When the (100) face of Mn$_{4}$RhCo$_{3}$ in I4/mmm (8.1 Å thick film) is calculated with hybrid DFT (HSE06) (remark: doubtful: it includes the strain energy of another functional's geometry), the surface energy γ is 1.28 J/m².
We ran HSE12s on the (11-20) surface of Co2Pd2Ni in R3m (6.5 Å film) (remark: doubtful: it includes the strain energy of another functional's geometry) and found that its surface energy γ is 1.24 J/m².
When the (100) face of K$_{2}$LiScCl$_{6}$ in I4/m (6.9 Å thick film) is calculated with DFT (r2SCAN), the surface energy γ is 0.25 J/m².
We ran PBEsol+SOC on the (110) face of RhNiCu$_{4}$ in P4/mmm (3.6 Å thick film) and found that its surface energy γ is 2.10 J/m².
When the (11$\bar{2}$0) face of Y$_{3}$C in R$\bar{3}$m (3.5 Å thick film) is calculated with optB88-vdW (remark: doubtful: it includes the strain energy of another functional's geometry), the surface energy γ is 1.14 J/m².
When the (11$\bar{2}$0) face of AuAg$_{4}$In in P3m1 (4.4 Å thick film) is calculated with DFT (PBEsol), the surface energy γ is 0.99 J/m².
When the (100) face of MgZrN$_{2}$ in Pnma (9.6 Å thick film) is calculated with DFT (LDA) (remark: doubtful: it includes the strain energy of another functional's geometry), the surface energy γ is 1.65 J/m².
We ran SevenNet-l3i5 (machine-learned potential) on the (100) face of Pd$_{5}$Au$_{4}$Ag$_{2}$ in P$\bar{1}$ (14.3 Å thick film) and found that its surface energy γ is 1.27 J/m².
When the (110) face of Au$_{8}$Ag$_{3}$Ga$_{2}$ in Cmmm (20.9 Å thick film) is calculated with DFT (r2SCAN), the surface energy γ is 0.78 J/m².
When the (100) face of Ba$_{4}$LaO$_{5}$ in I4 (8.5 Å thick film) is calculated with hybrid DFT (HSE06) (remark: doubtful: it includes the strain energy of another functional's geometry), the surface energy γ is 0.32 J/m².
We ran hybrid DFT (HSE06) on the (10$\bar{1}$0) face of BaPt$_{2}$CuGa$_{4}$ in R$\bar{3}$m (4.9 Å thick film) (remark: doubtful: it includes the strain energy of another functional's geometry) and found that its surface energy γ is 0.87 J/m².
When the (10$\bar{1}$0) face of Sc$_{2}$Se in P6$_{3}$/mmc (9.2 Å thick film) is calculated with DFT (LDA) (remark: doubtful: it includes the strain energy of another functional's geometry), the surface energy γ is 1.26 J/m².
We ran rev-vdW-DF2 on the (100) face of ZnGaSnSb$_{3}$ in Imm2 (8.8 Å thick film) (remark: doubtful: it includes the strain energy of another functional's geometry) and found that its surface energy γ is 0.57 J/m².
When the (100) face of Ir$_{2}$Co in C2/m (9.3 Å thick film) is calculated with MACE-MPA-0 (machine-learned potential), the surface energy γ is 2.85 J/m².
We ran HSEsol on the (001) surface of Mo2IrNiGe2 in P-4m2 (6.3 Å film) (remark: doubtful: it includes the strain energy of another functional's geometry) and found that its surface energy γ is 1.63 J/m².
When the (010) face of PdAu$_{6}$In$_{2}$ in C2/m (8.2 Å thick film) is calculated with optB88-vdW (remark: doubtful: it includes the strain energy of another functional's geometry), the surface energy γ is 1.08 J/m².